Calculated properties

PbBaH4 (space group P-6m2, no. 187) / LDA / ΔEf -0.12 eV per atom